DFT results

crystal  system  method  remark  overall barrier to travel 10 Å from the most stable position [eV]
amorphous GeO2 with one added Co atom  charge +2, mean over cells  r²SCAN+rVV10 on r²SCAN geometries  not checked against measurements; a learned potential made the glass  1.38